DFT results

At the optB88-vdW+U level, rhombohedral EuCu$_{2}$Al (space group R$\bar{3}$m, rhombohedral) shows a net magnetic moment μ of 1.8 μB/atom.
Experimentally, NaCrSe2 (R-3m) has an ordered moment of 2.36 μB (for Cr, powder neutron diffraction). According to GGA-PBEsol, trigonal NaCrSe$_{2}$ (space group P$\bar{3}$m1, trigonal) has a largest on-site spin moment of 2.955 Bohr magnetons, a magnetocrystalline anisotropy energy (MAE, easy axis positive) of 0.007 meV per atom, a MCA energy density (+ easy axis, − easy plane) of 0.054 MJ/m³ and an orbital part of the moment on the most strongly magnetic element of 0.004 Bohr magnetons.
According to HSE, rhombohedral CdAl$_{4}$Sb$_{4}$Se (space group R3m, rhombohedral) (+2.4% uniaxial strain along [11-20]) has an average lateral strain of -0.624 %.
At the N12 level, CoSi (space group C2/m) shows an electronic density of states near the Fermi level (within about 0.2 eV) of 0.492 states/eV per atom.
At the vdW-DF3-opt2 level, CoGeOS (space group P4/nmm) shows a theoretical energy band gap of 0.0 eV.
At the HSE level, Hg3AsCl3 (space group Pm) shows a cell volume per atom of 32 Å³ per atom.
According to TM, trigonal CsPtO$_{6}$I (space group P312, trigonal) has a cell volume per atom of 18 Å³ per atom.
At the PET-OMat-S+D3(BJ) (machine-learned potential) level, C14H22Cl2Cu2N4O2 (space group P-1) (at 2 GPa) shows a frequency of the lowest Γ-point optical mode (negative values denote imaginary frequencies) of 52.34 cm-1.
According to HSE, ScNi2Pt2Au (space group Imm2) (+2.4% biaxial strain in the (001) plane) (remark: doubtful) has an E$_{strain}$ of 14.55 meV per atom.
According to PET-OMAD-S+D3(BJ) (machine-learned potential), trigonal Ga$_{2}$Al$_{2}$Se$_{3}$S (space group P3m1, trigonal) (at 2 GPa) has a cell volume per atom of 21 Å³ per atom.
At the HISS level, Ag13In3 (space group Amm2) (+2% uniaxial strain along [100]) shows an electronic density of states near the Fermi level (within about 0.4 eV) of 0.239 states/eV per atom.
According to HSE12s, cubic Pd$_{3}$Se$_{4}$ (space group Fd$\bar{3}$m, cubic) has a frequency of the lowest Γ-point optical mode (negative values denote imaginary frequencies) of 85.78 cm-1.